First-principles data

Compound, Symmetry, System, Functional, Remark, Result
Ge₂NbSi₂Ti, F222, -, DFT (PBE), -, computed bandgap 0.00 eV
HfWO5, Pmc21, -, DFT (PBE), doubtful, directionally averaged hole effective mass (harmonic mean) 4.959 m_e
EuAg5, P6/mmm, +1% biaxial strain in the (0001) plane, PET-OMat-S (machine-learned potential), -, "E_strained − E_unstrained 1.210 meV atom⁻¹; average in-plane normal stress (+ tensile, − compressive) 0.865 GPa"
OPb₆, P3̄1c, -, DFT (PBEsol), -, crystal density 11.33 g/cm³; average distance from each atom to its closest neighbor 2.531 angstrom; lattice parameter a 6.076 angstrom; cell length c 11.54 angstrom; average Pb-site bond length (first coordination sphere) 2.531 angstrom